First-principles data

Calculations on a gain peak (mostly the O-H stretch of weakly hydrogen-bonded OH bonded to Si) in the infrared difference spectrum (after less before, reacting groups only, field normal to the surface, 20 cm-1 line width) of the step O-H* + SiMe3(NMe2) → O-SiMe3* + HNMe2 on alpha-cristobalite SiO2 (101) surface carrying 4.9 × 10¹⁴ single silanols/cm² (1.6 nm² surface cell) with r2SCAN+rVV10 (remark: such values missed their lab check in r2SCAN+rVV10; the product may have lower forms) yield a harmonic frequency of 3772 cm^-1.
Calculations on the band of the Al-O stretch of O bonded to Al and Ga (mixed with the Ga-O stretch of O bonded to Al and Ga; one mode per cell) at the reacting site after the step AlMe2* → AlMe* + Me* (earlier: AlMe3 monomer dissociates at its bond to Me) on bare amorphous InGaZnO4 (1.2 nm² cell) with rev-vdW-DF2 (remark: such values missed their lab check in r2SCAN+rVV10; one small patch, and a learned potential made the glass; the product may have lower forms) yield a harmonic frequency of 913 cm^-1.
With r2SCAN+rVV10, we obtain for a gain peak (mostly the umbrella of CH3 bonded to Al; the higher in wavenumber of 2 such) in the infrared difference spectrum (after less before, reacting groups only, field normal to the surface, 20 cm-1 line width) of the step O-SiMe3* + Al2Me6 → O-Al2Me5* + SiMe4 (earlier: SiMe3(NMe2) binds at O-H and loses NMe2 as HNMe2) on hydroxylated α-Al2O3(0001), with 15.3 bridging OH per nm² (1.4 nm² cell) (remark: such values missed their lab check in r2SCAN+rVV10; the product may have lower forms) a harmonic frequency of 1226 cm^-1.
With HSE06 at r2SCAN's lattice, we obtain for a lanthanum–silicon defect pair (La_Zr–Si_Hf) in ordered Hf0.5Zr0.5O2 in Pc, monoclinic (polar orthorhombic phase, Hf and Zr in alternate (001) planes, charge -1, C1 symmetry, local vibrational mode: the 3rd highest of 3) (remark: its lab check passed, but had no case like this; may lie within the host's longitudinal optical band) a harmonic vibrational frequency of 811 cm^-1.
With r2SCAN+rVV10, we obtain for the band of the rock of NH2 bonded to Si (the lower in wavenumber of 2 such; 2 modes per cell) at the reacting site after the step N-H* + HfCl4 → N-HfCl3* + HCl on β-Si3N4(10-10) functionalized with NH2 at 4.5/nm² and NH at 4.5/nm² (1.3 nm² surface cell) (remark: such values missed their lab check in r2SCAN+rVV10; the product may have lower forms; less sure, as it couples to atoms that were held) an ω_harm (intensity-weighted mean) of 872 cm^-1.
With rev-vdW-DF2, we obtain for the band of the antisymmetric C-H stretch of CH3 bonded to N (2 modes per cell) at the reacting site before the step NMe2* → MeN=CH2* + H* (earlier: NMe2 is adsorbed alone) on adsorbate-free Ru(0001) (1.0 nm² surface cell) (remark: such values missed their lab check in r2SCAN+rVV10) an ω_harm (intensity-weighted mean) of 2950 cm^-1.
With r2SCAN+rVV10, we obtain for the band of the O-H stretch of hydrogen-bonded OH bonded to three Ti (the higher in wavenumber of 2 such; one mode per cell) at the reacting site after the step O-H* + MoO2Cl2 → O-MoO2Cl* + HCl on TiN(111) with a full next-N-site layer of O, one in three of them bearing H (0.9 nm² surface cell) (remark: such values missed their lab check in r2SCAN+rVV10; an idealized termination; the product may have lower forms) a harmonic frequency of 3486 cm^-1 and a harmonic frequency with H replaced by D of 2539 cm^-1.
With r2SCAN+rVV10, we obtain for a gain peak (mostly the C-O stretch of O bonded to C and Mo) in the infrared difference spectrum (after less before, reacting groups only, field normal to the surface, 20 cm-1 line width) of the step W(CO)6 → W(CO)5* + CO* on bare Mo(110) (1.1 nm² cell) (remark: such values missed their lab check in r2SCAN+rVV10; the product may have lower forms) a harmonic frequency of 1277 cm^-1.
With RPBE at r2SCAN's lattice, we obtain for C on O's site next to Zr on Hf's site in HfO2 in Pca21 (charge -2, at a 4-fold site of O, C1 symmetry, local vibrational mode: the only one) (remark: its lab check passed, but had no case like this) a harmonic vibrational frequency of 859 cm^-1.
With HSE06 at r2SCAN's lattice, we obtain for a nitrogen-on-gallium antisite defect in gallium nitride (charge +3, Cs symmetry, local vibrational mode: the 3rd highest of 6) a harmonic vibrational frequency of 920 cm^-1.
With r2SCAN meta-GGA, we obtain for Be on In's site next to P on In's site in zinc-blende InP in F-43m (charge 0, Cs symmetry, local vibrational mode: the 8th highest of 13 found about its light atoms, mostly of atoms other than the defect's Be and P, in a phonon gap) (remark: its lab check passed, but had no case like this; further local modes may be missing) a harmonic vibrational frequency of 258 cm^-1.
Calculations on the band of the wag of CH2 bonded to C and N (mixed with the umbrella of CH3 bonded to C; one mode per cell) at the reacting site after the step Ge-H* + Hf(NEtMe)4 → Ge-NEtMe* + HfH(NEtMe)3 on Ge(100)-(2×1) with the dangling bond of each dimer atom saturated by H (1.3 nm² surface cell) with r2SCAN+rVV10 (remark: the product may have lower forms) yield a harmonic frequency of 1371 cm^-1.
Calculations on a silicon–vacancy defect pair (Si_La–V_La) in hexagonal lanthanum oxide in P-3m1, trigonal (charge -2, C1 but nearly Cs symmetry, local vibrational mode: the highest of 5, mainly a stretch of O-Si) with RPBE at r2SCAN's lattice (remark: its lab check passed, but had no case like this) yield a harmonic vibrational frequency of 849 cm^-1.
With rev-vdW-DF2, we obtain for the band of the Mo-F stretch of F bonded to Mo and W (mixed with the W-F stretch of F bonded to Mo and W; 2 modes per cell) at the reacting site after the step MoF6 → MoF5* + F* on adsorbate-free W(110) (1.1 nm² surface cell) (remark: such values missed their lab check in r2SCAN+rVV10; the product may have lower forms) an ω_harm (intensity-weighted mean) of 457 cm^-1.
With rev-vdW-DF2, we obtain for the band of the symmetric Ge-H stretch of GeH2 bonded to two Ge (one mode per cell) at the reacting site after the step Ge2H6(g) → Ge2H5* + H* (at the two atoms of one dimer (bare Si and bare Ge)) on otherwise H-terminated Si(001)-2×1 (2.4 nm² surface cell) (remark: the product may have lower forms) a harmonic frequency of 2016 cm^-1.
Calculations on a carbon–gallium defect pair (C_O–Ga_i) in beta-gallium oxide in C2/m, monoclinic (charge +3, at a 3-fold site of O, C1 symmetry, local vibrational mode: the only one found about its light atoms) with HSE06 at r2SCAN's lattice (remark: its lab check passed, but had no case like this) yield a harmonic vibrational frequency of 897 cm^-1.
With r2SCAN+rVV10, we obtain for the band of the symmetric Mo-O stretch of O bonded to Ir and Mo (one mode per cell) at the reacting site before the step MoO2Cl* → MoO2* + Cl* (earlier: MoO2Cl2 dissociates at its bond to Cl) on adsorbate-free Ir(111) (1.0 nm² surface cell) (remark: such values missed their lab check in r2SCAN+rVV10) a harmonic frequency of 811 cm^-1.